First-principles data

Calculations on a freestanding (100)-oriented antipolar Pbca Hf0.5Zr0.5O2 thin film with a thickness of 6 cation layers (uncapped, strained -1.5% along both in-plane axes, Hf and Zr each occupying every other cation plane, face indexed on a 10.0 × 5.2 × 5.1 Å lattice) with r2SCAN+rVV10 (remark: this method missed its lab check; it may have no barrier to the lower form; only metastable) yield a deviation of the cation interplanar spacing d_2,3 from its bulk value (planes indexed from the higher-vacuum-level surface) of 0.3 %, a deviation of the cation interplanar spacing d_3,4 from its bulk value (planes indexed from the higher-vacuum-level surface) of -0.3 % and a deviation of the cation interplanar spacing d_4,5 from its bulk value (planes indexed from the higher-vacuum-level surface) of 0.2 %.